HSE03 gives the (10-10) surface of Mg2RhSi in P63/mmc (10.8 Å film) a work function of 3.63 eV.
DFT-LDA gives the (11-20) surface of Li2Ba2SbBi in P-6m2 (4.9 Å film) an ionization potential of 3.03 eV.
optB88-vdW predicts that the (11-20) surface of Co4Pt2Cu in R-3m (3.9 Å film) has a work function of 4.70 eV.
DFT-LDA predicts that the (11-20) surface of HgZn2Se2Te in P3m1 (8.4 Å film) has an ionization potential of 5.65 eV.
MACE-MPA-0 (machine-learned potential) gives Co5IrCu2Al6 in Pm a formation energy of -0.10 eV per atom.
HSE06 hybrid DFT predicts that a Pb-for-Co substitution (Pb_Co) in C15 NbCo2 (1 in 16) has a substitution energy of 0.69 eV.
HSE06 hybrid DFT predicts that Sr4P2ClBr in P2/m has a volume of 31.2 Å³ per atom.
DFT (PBEsol) gives a Hg-for-Al substitution (Hg_Al) (next to 4 As) in Ga2Al4N3As3 in P3m1 (1 in 12) a density of states within about 0.4 eV of the Fermi level of 0.152 states/eV per atom.
DFT-LDA predicts that a neutral Al vacancy (V_Al) (site 1 of 2) in Al3B2As5 in I-4m2 (50-atom cell) (remark: doubtful) has a net spin moment of the cell of 0.000 μB and a largest spin moment on one atom of 0.000 μB.
r2SCAN meta-GGA gives La3FeGa3Ge2 in P-62m a lattice constant a of 7.250 Å, a lattice constant c of 4.349 Å, a density of 6.936 g/cm³, a mean distance to the nearest neighbour of 2.792 Å and a shortest distance between two atoms of 2.681 Å.
DFT-LDA predicts that the (100) surface of V5Cr in Cmmm (4.1 Å film) (remark: doubtful: it includes the strain energy of another functional's geometry) has a surface energy of 2.87 J/m².
HSE12s predicts that the (010) surface of La2C2O in C2/c (4.3 Å film) (remark: doubtful: it includes the strain energy of another functional's geometry) has a surface energy of 0.85 J/m².
PBEsol+D3(BJ) predicts that Si substituting for Ga (site 1 of 2) in Ga4Al3P7 in Imm2 (1 in 8) (remark: doubtful: it includes the strain energy of another functional's geometry) has a substitution energy of 1.09 eV.
HSE06+D3(BJ) gives a neutral Te-on-I antisite in ScTeI in P3m1 (27-atom cell, from the pure elements) (remark: doubtful: it includes the strain energy of another functional's geometry) a formation energy of 2.06 eV.
DFT (PBEsol) gives Ti substituting for Sc (13-fold site) in Sc3Ge2 in R-3 (1 in 18) a density of states within about 0.4 eV of the Fermi level of 0.814 states/eV per atom.
rev-vdW-DF2 gives a neutral H interstitial in CdSnS2 in P4/mmm (32-atom cell) a density of states within about 0.4 eV of the Fermi level of 0.137 states/eV per atom.
r2SCAN meta-GGA predicts that the (010) surface of Ba2HgO2Br2 in C2/m (4.2 Å film) has an ionization potential of 6.12 eV.
r2SCAN0 gives K2BiSbS2Se2 in Cm a calculated band gap of 2.34 eV.
r2SCAN-L predicts that a P-for-C substitution (P_C) (site 1 of 8) in Zr3NbSi4C8 in Pm (1 in 16) has a density of states within about 0.4 eV of the Fermi level of 0.275 states/eV per atom.
HSE06 hybrid DFT gives the (001) surface of Ag2Zn8Ga in C2/m (12.7 Å film) (remark: doubtful: it includes the strain energy of another functional's geometry) a surface energy of 0.87 J/m².
HSE06 hybrid DFT predicts that a (10-10) film of Zr6VGa2 (about 13 Å thick (on the ordered crystal's own axes), with In for the outermost Ga) has a work function of 3.84 eV.
PBEsol0 predicts that Si2SSe3 in C2/m has a calculated band gap of 3.63 eV.
r2SCAN meta-GGA predicts that a (010) film of MgOsO4 (about 13 Å thick ({110} on the underlying tetragonal axes), with S for the outermost O) has a work function of 5.64 eV.
DFT (PBEsol) predicts that the (10-10) surface of BaCu2Si in P63/mmc (3.6 Å film) (remark: doubtful) has a density of states within about 0.2 eV of the Fermi level of 0.377 states/eV per atom.